Computed values

compound; symmetry; case; functional; result
KNaVF6; F-43m; +2% biaxial strain in the (001) plane, other dimensions held; rSCAN; calculated VBM–CBM gap 0.67 eV
Ga3Te2Se; -; sheet, in-plane εxx = εyy = +1.5%; DFT (LDA); calculated minimum vertical band gap 1.422 eV